First-principles data

formula	symmetry	case	functional	cell volume per atom [Å³/atom]
orthorhombic Y2ScNiCu2Al3	No. 38	-	DFT-HSE06	18.2
Ta2AgAl	I4/mmm	-	DFT-r2SCAN	16.9
GaBNAs	P-6m2	-0.5% biaxial strain in the (0001) plane	r²SCAN+D3(BJ)	15.9
HfTi2SSe5	P3m1	-	r²SCAN+D3(BJ)	22.5